First-principles data

Compound	Space group	Functional	Result
Sr2GeSbAs	P21/m	r2SCAN+rVV10	ε_2^inter(3 eV) 12; ε_2^inter(5 eV) 8.3
Heusler Ni2MnGe	-	r2SCAN	ε_2^inter(3 eV) 10; ε_2^inter(5 eV) 8.0
LaMgNiSn2	P4/nmm, tetragonal	r2SCAN	ε_2^inter(3 eV) 14; ε_2^inter(5 eV) 7.9
Cu6Ga6Sn	Immm, orthorhombic	r2SCAN	ε_2^inter(0.5 eV) 107; ε_2^inter(0.75 eV) 73; ε_2^inter(1 eV) 65; ε_2^inter(1.25 eV) 68; ε_2^inter(1.5 eV) 44; ε_2^inter(2 eV) 30